Simulation summary

r2SCAN on HSE06 geometries run on diamond cubic Si (Fd3̄m), Rhᵢ, charge 0, spin 1/2, about C2v symmetry, nucleus: Si with 4 Si at 2.34 to 2.39 Å and 1 Rh at 2.50 Å, 2.5 Å from the atom with the most spin, mean of 2 alike (remark: sensitive to the k-mesh) finished: atomic spin population (Voronoi partitioning) = 0.054 electrons